## Ta2Ru5AlB2 [P4/mbm]
r²SCAN results
volume-specific absorption cross-section σ_abs/V of a small sphere in H₂O (400–700 nm): 7.4 μm²/μm³
volume-specific absorption cross-section σ_abs/V of a small sphere in H₂O (700–1350 nm): 4.0 μm²/μm³

## Mg5Pd2Sn2 [Cmce]
r²SCAN results
volume-specific absorption cross-section σ_abs/V of a small sphere in H₂O (400–700 nm): 14 μm²/μm³
volume-specific absorption cross-section σ_abs/V of a small sphere in H₂O (700–1350 nm): 2.9 μm²/μm³

## Ni2GeSi [P21/m]
r²SCAN results
volume-specific absorption cross-section σ_abs/V of a small sphere in H₂O (400–700 nm): 14 μm²/μm³
volume-specific absorption cross-section σ_abs/V of a small sphere in H₂O (700–1350 nm): 6.4 μm²/μm³

## SrMg4ZnIn2 [R-3m]
r²SCAN results
volume-specific absorption cross-section σ_abs/V of a small sphere in H₂O (400–700 nm): 8.2 μm²/μm³
volume-specific absorption cross-section σ_abs/V of a small sphere in H₂O (700–1350 nm): 2.5 μm²/μm³

## FeCo3Ga2 [P4/mmm]
r²SCAN results
volume-specific absorption cross-section σ_abs/V of a small sphere in H₂O (400–700 nm): 13 μm²/μm³
volume-specific absorption cross-section σ_abs/V of a small sphere in H₂O (700–1350 nm): 5.5 μm²/μm³

## Mg6ZrBi [Amm2]
r²SCAN results
volume-specific absorption cross-section σ_abs/V of a small sphere in H₂O (400–700 nm): 12 μm²/μm³
volume-specific absorption cross-section σ_abs/V of a small sphere in H₂O (700–1350 nm): 3.4 μm²/μm³

## Mn6CoNi [P4/mmm]
r²SCAN results
volume-specific absorption cross-section σ_abs/V of a small sphere in H₂O (400–700 nm): 11 μm²/μm³
volume-specific absorption cross-section σ_abs/V of a small sphere in H₂O (700–1350 nm): 2.6 μm²/μm³

## Ra2PdO4 [I4/mmm]
r²SCAN results
volume-specific absorption cross-section σ_abs/V of a small sphere in H₂O (400–700 nm): 23 μm²/μm³
volume-specific absorption cross-section σ_abs/V of a small sphere in H₂O (700–1350 nm): 18 μm²/μm³

## Ta4NbRu [P4/mmm]
r²SCAN results
volume-specific absorption cross-section σ_abs/V of a small sphere in H₂O (400–700 nm): 13 μm²/μm³
volume-specific absorption cross-section σ_abs/V of a small sphere in H₂O (700–1350 nm): 3.9 μm²/μm³

## YC2 [C2/m]
r²SCAN results
volume-specific absorption cross-section σ_abs/V of a small sphere in H₂O (400–700 nm): 16 μm²/μm³
volume-specific absorption cross-section σ_abs/V of a small sphere in H₂O (700–1350 nm): 7.7 μm²/μm³

## ScZr4 [I4/m]
r²SCAN results
volume-specific absorption cross-section σ_abs/V of a small sphere in H₂O (400–700 nm): 16 μm²/μm³
volume-specific absorption cross-section σ_abs/V of a small sphere in H₂O (700–1350 nm): 4.9 μm²/μm³

## MgPt7Ge2 [I4/mmm]
r²SCAN results
volume-specific absorption cross-section σ_abs/V of a small sphere in H₂O (400–700 nm): 14 μm²/μm³
volume-specific absorption cross-section σ_abs/V of a small sphere in H₂O (700–1350 nm): 3.9 μm²/μm³

## Pd2In [C2/m]
r²SCAN results
volume-specific absorption cross-section σ_abs/V of a small sphere in H₂O (400–700 nm): 22 μm²/μm³
volume-specific absorption cross-section σ_abs/V of a small sphere in H₂O (700–1350 nm): 4.9 μm²/μm³

## Sc3Pt2 [R-3]
r²SCAN results
volume-specific absorption cross-section σ_abs/V of a small sphere in H₂O (400–700 nm): 20 μm²/μm³
volume-specific absorption cross-section σ_abs/V of a small sphere in H₂O (700–1350 nm): 5.4 μm²/μm³

## Fe2Co2Al [R-3m]
r²SCAN results
volume-specific absorption cross-section σ_abs/V of a small sphere in H₂O (400–700 nm): 16 μm²/μm³
volume-specific absorption cross-section σ_abs/V of a small sphere in H₂O (700–1350 nm): 6.8 μm²/μm³

## Mg2InBi2 [P4/mbm]
r²SCAN+rVV10 results
volume-specific absorption cross-section σ_abs/V of a small sphere in H₂O (400–700 nm): 8.6 μm²/μm³
volume-specific absorption cross-section σ_abs/V of a small sphere in H₂O (700–1350 nm): 3.3 μm²/μm³